Simulation summary

When Al,Ta-codoped polar orthorhombic HfO2 (Pca2₁) with 3.12% Al and 3.12% Ta on the cation sites (cell and ions relaxed to zero stress, single Hf30AlTaO64 SQS cell, single-domain state, 1 along the long axis, 3 along P measured from the fluorite phase) is calculated with DFT-PBEsol (remark: not checked against measurements), the piezoelectric strain coefficient d33 is -2.0 pm/V, the piezoelectric strain coefficient d31 is -3.9 pm/V, the piezoelectric strain coefficient d32 is -1.8 pm/V, the piezoelectric strain coefficient d15 is -3.6 pm/V, the piezoelectric strain coefficient d24 is 7.9 pm/V and the clamped-film piezoelectric coefficient d33,f along c is -3.66 pm/V.